Ca2SnGe2 (P4/mbm), neutral Ca vacancy, 30-atom cell | r²SCAN | electronic DOS in a window of about ±0.4 eV centered on the Fermi energy: 0.429 states/eV per atom
Ta2Nb3N5 (P-6m2) | GGA-PBE | electronic DOS in a window of about ±0.4 eV centered on the Fermi energy: 0.099 states/eV per atom
HfTiBN (R3m) | GGA-PBE | electronic DOS in a window of about ±0.4 eV centered on the Fermi energy: 0.254 states/eV per atom
Sn3Si2Ge3 (Cm) | GGA-PBEsol | electronic DOS in a window of about ±0.4 eV centered on the Fermi energy: 0.167 states/eV per atom
Au2CuSn3 (P6_3/mcm), silver incorporated on the copper sublattice, with 16.7% silver | PBE+D3(BJ) | electronic DOS in a window of about ±0.4 eV centered on the Fermi energy: 0.369 states/eV per atom
LiFeP (P4/nmm) | r²SCAN | electronic DOS in a window of about ±0.4 eV centered on the Fermi energy: 0.547 states/eV per atom
Ti3CN2 (P-3m1) | LAK | electronic DOS in a window of about ±0.4 eV centered on the Fermi energy: 0.359 states/eV per atom
Ga4N3As (Amm2) | GGA-PBE | electronic DOS in a window of about ±0.4 eV centered on the Fermi energy: 0.076 states/eV per atom
Ta5NbC6 (P2/m), phosphorus incorporated on the carbon sublattice (site 3 of 4), with 16.7% phosphorus | WC | electronic DOS in a window of about ±0.4 eV centered on the Fermi energy: 0.395 states/eV per atom
ordered InP0.5Sb0.5 (R3m) | GGA-PBEsol | electronic DOS in a window of about ±0.4 eV centered on the Fermi energy: 0.085 states/eV per atom
WRh3 (P6_3/mmc), (0001) biaxial strain, ε∥ = +1% | GGA-PBE | electronic DOS in a window of about ±0.4 eV centered on the Fermi energy: 0.725 states/eV per atom
ordered Ta0.8Nb0.2N (P-6m2), neutral tantalum vacancy (site 1 of 2), 40-atom supercell | GGA-PBEsol | electronic DOS in a window of about ±0.4 eV centered on the Fermi energy: 0.205 states/eV per atom